Computed values

crystal, symmetry, system, theory, remark, result
HgZn₅S₃Te₃, "P3m1, #156", "aluminum atom occupying a zinc lattice site (site 1 of 5), on 1 of 15 sublattice sites", r²SCAN, doubtful, net spin moment of the cell 0.396 μB; largest spin moment on one atom 0.039 μB
W₂RuNi, "I4/mmm, #139", -, r²SCAN, -, density of states within about 0.2 eV of the Fermi level 0.438 states/eV per atom; mean Fermi velocity 6.743 10⁵ m/s
WIr₈, "I4/mmm, #139", "(001) facet, t_film = 3.8 Å", LDA, -, work function 5.24 eV
Sr2MoAlO6, Fm-3m, "Nb substituting for Mo, 1 in 4", OFR2, -, density of states within about 0.4 eV of the Fermi level 0.265 states/eV per atom; spin polarisation near the Fermi level 74.05 %; net spin moment of the cell 3 μB; largest spin moment on one atom 0.803 μB
PdSnSe₂, -, "(112̄0) surface slab, ~8 Å thick, indexed on the ordered crystal's axes, outermost Sn replaced by Fe", HSE06, -, calculated band gap 0.00 eV
CaCdPH, P63mc, "(11-20) surface, 8.4 Å film", HSE06, -, surface energy 0.69 J/m2
RbCo₂Se₂, "I4/mmm, #139", "tellurium atom occupying a selenium lattice site, on 1 of 10 sublattice sites", r²SCAN, doubtful: it relaxed to a cell whose proportions differ from the given one's by over 8%, substitution energy 0.65 eV
Hf₄RhIn, "P4/mmm, #123", -, GGA-PBEsol, -, density of states within about 0.2 eV of the Fermi level 0.704 states/eV per atom
Ba₄Ru₃O₁₀, "Cmce, #64", -, r2SCAN+D3(BJ), doubtful: it includes the strain energy of another functional's geometry, formation energy -2.19 eV/atom
CdIn₂SiAs₄, "I4̄2m, #121", "neutral antisite indium on the silicon sublattice, 32 atoms per supercell, pure elements as reference", HSE06, doubtful: it includes the strain energy of another functional's geometry, formation energy 0.77 eV
WPt₂, "Immm, #71", "indium atom occupying a platinum lattice site, x_In = 10%", r²SCAN, -, density of states within about 0.4 eV of the Fermi level 0.527 states/eV per atom
In3AlAsSb3, P3m1, -, r²SCAN, -, lattice constant a 4.470 Å; lattice constant c 14.79 Å